Simulation summary

| Crystal | Space group | Theory | Remark | Alloy formation enthalpy from the Pmm2 parent compounds GeSc2Se2Te2 and GeBi2Se2Te2 [meV atom⁻¹] |
|---|---|---|---|---|
| GeScBiSe2Te2 | Pmm2, orthorhombic | MACE-MPA-0 (machine-learned potential) | doubtful: the cell and its end members may not have kept one structure | -7.199 |